{"formula": "gaseous FeCl3⁺", "case": "quintet, cation of: iron trichloride", "xc": "ωB97X-D3(BJ)", "remark": "a ground state's spin is unsure", "shortest Fe–Cl bond length (central atom to ligand) [Å]": 2.053, "longest Fe–Cl distance from the central atom to a ligand [Å]": 2.161, "min ∠Cl-Fe-Cl [degrees]": 78, "largest Cl–Fe–Cl bond angle [degrees]": 141}